First-principles data

formula  symmetry  system  method  remark  result
Y₂Al  Pnma  (101) slab  r2SCAN meta-GGA  -  r2SCAN E_ads(CH₄, molecular) -0.26 eV
HfRhCu₂  I4/mmm  (114) slab  r2SCAN meta-GGA  -  surface energy per unit area 2.1 J/m2
Hg₁₅Cd₁₆OsO₁₆Se₁₆  P1  -  r2SCAN meta-GGA  the magnetic order is undecided  maximum local magnetic moment 0.31 Bohr magnetons; magnetisation μ0M 0.01 T; magnitude of the spin polarization at the Fermi level 26 %; min(E_non-FM) − EFM 4 meV per magnetic atom
TiNbC  P3m1  (0001) slab  the study of adsorption in HSE06 (starting from r2SCAN's structures)  -  hybrid-DFT (HSE06) adsorption energy for *H -1.434 eV
Nb₄InC₂As  P6̄m2  -  r2SCAN meta-GGA  -  magnetic moment 0.0 μ_B/atom
NbVCo  Amm2  (100) surface  r2SCAN meta-GGA  -  surface energy per unit area 2.7 J/m2
Cd₂ZnS₃  Imm2  -  r2SCAN+rVV10, without spin-orbit coupling, over all directions  -  electron effective mass m* 0.17 m_0
Zr₅Sb₃S  P6₃/mcm  (112̄2) slab  DFT (PBEsol)  -  workfunction 3.8 eV
praseodymium orthotantalate (PrTaO₄)  I4₁/amd  -  r2SCAN meta-GGA  4f moments left out  magnetic moment 0.0 μ_B/atom
InAl₃P₄  P4̄3m  Fe_{Al} center  the study of a defect (r2SCAN, against HSE06's band edges)  -  formation energy of the defect with the Fermi level at mid-gap, under growth conditions that favour it 1.52 eV
MnPtSb  F-43m  -  r2SCAN meta-GGA  -  shear modulus 36 GPa; Young modulus 98 GPa
lanthanum iodide (LaI₃)  Cmcm  -  r2SCAN+rVV10  -  mean atomic volume 39 Å³ per atom